Simulation summary

## SiO2(101) (α-cristobalite, 4.9 single silanols/nm²), band of the skeletal bend at CH bonded to two C (the lower in wavenumber of 2 such; one mode per cell) at the reacting site after the step O-H* + SiPh(OMe)3 → O-SiPh(OMe)2* + MeOH, cell area 1.6 nm²
DFT (PBEsol) results
remark: not checked against measurements; the product may have lower forms; rough, from few k-points
infrared intensity per cell, sum of the two in-plane polarizations: 0.1 km/mol

## (2×1) reconstruction of clean Si(001), band of the Si-H stretch of SiH bonded to three Si (one mode per cell) at the reacting site after the step SiH3Cl(g) → SiH2Cl* + H* (at the two atoms of one dimer (bare Si and bare Si)), cell area 2.4 nm²
DFT (PBEsol) results
remark: not checked against measurements; the product may have lower forms; rough, from few k-points
infrared intensity per cell, sum of the two in-plane polarizations: 8.6 km/mol